Simulation summary

As measured, unstrained GeBi2Te4 (R-3m) has a band gap of 0.18 eV. Calculations on GeBi2Te4 [R-3m] (uniaxially strained by -0.75% along [1-100]) with HSE06 yield a calculated smallest direct gap of 1.066 eV.